Computed values

r2SCAN predicts that an H atom (neighbours Zn at 1.62 Å (which has 3 O), Zn at 1.66 Å (3 O); nearest O at 2.44 and 2.91 Å) at an O vacancy holding one H (charge -1; as H on metal; the missing O was bonded to 5 Zn; nearest metals Zn at 2.0 Å, Zn at 2.0 Å, Zn at 2.2 Å, Zn at 2.4 Å and Zn at 2.5 Å) in amorphous Ga-Zn oxide (Ga:Zn = 1:5) (remark: such values missed their lab check, which had only other elements; a learned potential made the glass; it may ionize in a larger cell; metals trap two of the electrons, and in HSE06 such forms are almost never as stable as charge +1) has a quadrupole coupling C_Q of ²H of 0.077 MHz and a field-gradient asymmetry η of 0.36. r2SCAN predicts that an In atom (bonded to 5 O; to 6 O without the defect; 2.47 Å from the defect) at an O vacancy holding one H (charge +1; as H on metal; the missing O was bonded to 2 In and 1 Zn; nearest metals Zn at 1.9 Å, In at 2.2 Å, In at 2.5 Å, Zn at 3.2 Å and In at 3.2 Å) in a-In-Zn-O (cation ratio In:Zn = 5:1) (remark: such values missed their lab check, which had only other elements; a learned potential made the glass) has a quadrupole coupling C_Q of ¹¹⁵In of -276 MHz and a field-gradient asymmetry η of 0.76. RPBE on r2SCAN geometries gives Be migration by the vacancy mechanism in WC (P-6m2) (on C's site, paired with a vacancy of C) (remark: not checked against measurements; activation energies built on it missed their lab check) a migration barrier (within the (001) plane) of 2.92 eV, a upper bound on the migration barrier (in all three dimensions) of 4.65 eV and a top of the highest hop in which the guest moves (above the lowest guest-vacancy pair) of 0.79 eV. optB88-vdW//rev-vdW-DF2 gives the reaction 3 WO2Cl2(g) + 2 CH3CH2I(g) → W(s) + 2 WOCl3(g) + 4 CO(g) + 4 H2(g) + 2 HI(g) (remark: this method missed its lab check, putting depositions too far uphill) an electronic reaction energy of 10.41 eV, a reaction free energy with each gas at 1 bar (200 °C) of 4.56 eV, a reaction free energy with each gas at 1 bar (300 °C) of 3.58 eV and a reaction free energy with each gas at 1 bar (400 °C) of 2.59 eV. LDA gives monolayer SnSSe on monolayer HfSe<sub>2</sub>, Se-Sn-S from the bottom, in the stacking halfway between AbC AcB and AbC BaC (stacking written from the bottom layer up, anion sites capitalized, lattice mismatch fully accommodated by strain) (remark: not checked against measurements) an energy relative to AbC AcB stacking of 26.36 meV per unit cell, an interlayer spacing between the facing atomic planes of 3.038 Å and an electrostatic potential step (vacuum above minus below) of -274.7 mV. PBEsol predicts that the band of the antisymmetric Mo-F stretch of F bonded to Mo (mixed with the Mo-O stretch of OH bonded to Hf and Mo; one mode per cell) at the reacting site after the step O-MoF5* + H2O → O-MoF4(OH)* + HF (earlier: MoF6 binds at O-H and loses F as HF) on hydroxylated m-HfO<sub>2</sub>(-111) with 2.3 terminal and 2.3 bridging OH groups per nm² (computational cell 1.3 nm² in area) (remark: other bonds also changed, which the equation doesn't show; the product may have lower forms) has a mean length of the stretching bonds of 1.875 Å. rev-vdW-DF2 gives substitutional Rh at a site 3.8 Å below the Ir(100) surface (remark: the real surface reconstructs, unlike this one) a height of Rh above the clean surface's top atoms of -3.77 Å, a displacement of Rh from the lattice site of 0.00 Å, a distance from Rh to the nearest Ir of 2.73 Å, a Bader charge of Rh of 0.09 e and a largest displacement of a host atom of 0.01 Å. DD-r2SCAN gives a C-for-O substitution in rutile SnO<sub>2</sub> (N↑ − N↓ equivalent to 1 μB at q = +3 and 0 μB at q = +2) (remark: it has rearranged away from the named sites; the same atoms are lower as another defect) a transition level above valence band (+3/+2) of 2.54 eV and a transition level below conduction band (+3/+2) of 1.45 eV.